We ran optB88-vdW on GeC3O8 in C2 (under biaxial strain of +1.5% in the (001) plane) and found that its electron effective mass m* is 0.89 mₑ.
Experiment gives BaSnO3 (cubic perovskite, Pm-3m) an electron mass of 0.36 m_e (film, 7.6e+20 carriers per cm³, degenerate n-type). When cubic barium stannate in Pm-3m is calculated with GLLB-SC, the electron effective mass m* is 0.21 mₑ.
When Zn4GeSiO8 in P3m1 is calculated with r²SCAN, the electron effective mass m* is 0.31 mₑ.
Experimentally, SiO2 (amorphous) has an electron mass of 0.5 m_e (film, tunnelling effective mass, thermally grown thin oxide, Fowler-Nordheim tunnelling). When silica in P6_222 (+3% (0001) biaxial strain, out-of-plane dimension fixed) is calculated with optB88-vdW, the electron effective mass m* is 0.51 mₑ.
We ran GGA-PBEsol on GeSn5N8 in F-43m (-1.5% uniaxial strain along [001]) and found that its electron effective mass m* is 0.11 mₑ.
When Sn3SiO8 in C2 is calculated with r²SCAN, the electron effective mass m* is 0.30 mₑ.
We ran GGA-PBEsol on NbTaLiKO6 in R3 and found that its electron effective mass m* is 0.82 mₑ.
When aluminum niobate in P2_1/c (9 GPa) is calculated with r²SCAN, the electron effective mass m* is 1.09 mₑ.
We ran PBE+D3(BJ) on Al4TeSe2S in P3m1 and found that its electron effective mass m* is 0.56 mₑ.
We ran GFN1-xTB (tight binding) on Mo4SSe7 in Pm (uniaxial strain ε = -1.2% along [100]) (remark: doubtful: it relaxed to a cell whose proportions differ from the given one's by over 8%) and found that its electron effective mass m* is 1.04 mₑ.
We ran r²SCAN on a sheet of MoS2 (-1.2% biaxial strain in its plane) and found that its electron effective mass m* is 0.46 mₑ.
When GaAl5N6 in P4/mmm (with the lattice vectors of Al5InN6) is calculated with GGA-PBEsol, the electron effective mass m* is 0.46 mₑ.
When AlIn4P5 in R3m is calculated with LDA, the electron effective mass m* is 0.08 mₑ.
When Sn3ZnO4 in P4mm (with the lattice vectors of CdSn3O4) is calculated with PBE+D3(BJ), the electron effective mass m* is 0.49 mₑ.
We ran PBEsol+D3(BJ) on NaMg4LaSb4 in P2/m and found that its electron effective mass m* is 0.31 mₑ.
We ran vdW-DF-cx on TaVNb2O10 in Cm (remark: doubtful: the cells may differ in a second way, such as a distortion that only some of them made, so their differences needn't come from the stated change) and found that its electron effective mass m* is 0.82 mₑ.
We ran GGA-PBEsol on GeSi2O6 in C222 (6 GPa) and found that its electron effective mass m* is 0.55 mₑ.
We ran PBEsol+D3 on a sheet of PbHgSe2 (+1.5% biaxial strain in its plane) and found that its electron effective mass m* is 0.09 mₑ.
We ran GGA-PBEsol on aluminum tantalate in C2/c and found that its electron effective mass m* is 2.70 mₑ.
We ran PBEsol+D3(BJ) on Zn2CdMgO4 in Amm2 (under biaxial strain of +2.4% in the (001) plane) and found that its electron effective mass m* is 0.17 mₑ.
We ran GGA-PBEsol on cubic hafnium oxide (9 GPa) and found that its electron effective mass m* is 0.79 mₑ.
When Zn4MgO5 in Cm (+2% (100) biaxial strain, out-of-plane dimension fixed) is calculated with GGA-PBE, the electron effective mass m* is 0.18 mₑ.
We ran PBE+D3(BJ) on Ga3PAs2 in Cm and found that its electron effective mass m* is 0.05 mₑ.
We ran GGA-PBE on Al3BiO6 in R3 and found that its electron effective mass m* is 0.63 mₑ.